GeSb2Te4, Br substituting for Te (3-fold site) in a sheet, 6.25% Br by PBEsol => thickness d from the bottommost to the topmost atom 10.65 Å, average nearest-neighbor distance at the 3-coordinate dopant site 3.027 Å, relative change in area per atom 1.268 %
Rh2S3, (0001) film, about 8 Å thick by PBE (remark: doubtful) => thickness d from the bottommost to the topmost atom 6.593 Å
InSb3Te6, P_Te defect (site 5 of 6) in a sheet, with 8.33% phosphorus by PBEsol => thickness d from the bottommost to the topmost atom 7.336 Å, average nearest-neighbor distance at the 3-coordinate dopant site 2.627 Å, relative change in area per atom -2.142 %
stannic selenide, Bi_Sn defect in a sheet, with 14.3% bismuth by PBE => thickness d from the bottommost to the topmost atom 3.265 Å, average nearest-neighbor distance at the 6-coordinate dopant site 2.879 Å, relative change in area per atom 1.378 %
copper tungsten sulfide, As_S defect in a sheet, with 12.5% arsenic by r2SCAN => thickness d from the bottommost to the topmost atom 2.657 Å, average nearest-neighbor distance at the 3-coordinate dopant site 2.395 Å, relative change in area per atom 0.736 %
caustic soda, P_O defect in a sheet, with 25% phosphorus by r2SCAN => thickness d from the bottommost to the topmost atom 4.842 Å, mean distance between the dopant and the closest atom 1.413 Å, relative change in area per atom 8.346 %
dibismuth tritelluride, Zn_Bi defect in a sheet, with 7.14% zinc by r2SCAN => thickness d from the bottommost to the topmost atom 7.602 Å, average nearest-neighbor distance at the 6-coordinate dopant site 3.341 Å, relative change in area per atom -0.929 %
chromium(III) oxide chloride, neutral v_Cr defect in a sheet, 24-atom supercell by LDA => thickness d from the bottommost to the topmost atom 4.926 Å, average nearest-neighbor outward relaxation at the defect site 0.188 Å, displacement d_max of the most displaced host atom 0.249 Å
SnCu, (10-10)-oriented film, thickness of about 7 Å, with substitution of the outermost Sn by Au by PBEsol (remark: doubtful) => thickness d from the bottommost to the topmost atom 4.877 Å
tin(II) oxide, neutral v_O defect in a sheet, 36-atom supercell by PBEsol => thickness d from the bottommost to the topmost atom 2.482 Å, average nearest-neighbor outward relaxation at the defect site -0.102 Å, displacement d_max of the most displaced host atom 0.328 Å
germanane (germanium monohydride) (P-3m1, #164), two-dimensional structure, 3-layer stack by r²SCAN+rVV10 => thickness d from the bottommost to the topmost atom 13.75 Å, average layer-to-layer distance 4.970 Å
Ti3S5Se, neutral v_Ti defect (next to 5 S and 1 Se) in a sheet, 27-atom supercell by PBEsol => thickness d from the bottommost to the topmost atom 3.261 Å, average nearest-neighbor outward relaxation at the defect site 0.279 Å, displacement d_max of the most displaced host atom 1.397 Å